DFT results

According to r²SCAN+rVV10, the reaction Zn-O + CH3OH → Zn-OCH3 + H-O of one molecule with one Zn-O bond in Zn2SiO4 in non-crystalline form (at one 2.05 Å bond picked for a low transition state and for a low product, with the attacked Zn bonded to 4 O, and the leaving O to 1 Si and 2 Zn at angles of 121° and 122° to the bond, in the product) (remark: a learned potential made the glass; other bonds change too) has a Bader charge on the attacked Zn atom of 1.37 e, an AIM charge on the departing oxygen atom of -1.44 e, a q_Bader(O of the molecule) of -1.20 e and a net atomic charge of the transferred H from Bader analysis of 0.65 e.
At the r²SCAN+rVV10 level, the reaction Zn-O + NH3 → Zn-NH2 + H-O of one molecule with one Zn-O bond in ZnSnO3 in non-crystalline form (at one 1.96 Å bond picked for a low product, with the attacked Zn bonded to 4 O, and the leaving O to 3 Zn and 1 Sn at angles of 98°, 109° and 148° to the bond, before the molecule comes) (remark: a learned potential made the glass) shows a Bader charge on the attacked Zn atom of 1.31 e and an AIM charge on the departing oxygen atom of -1.26 e.